## Zn4Mg3O7 (space group R3m), R3m order with 43% unlike pairs
PBE results
energy relative to the R3m order with 29% unlike pairs: -3.432 meV/atom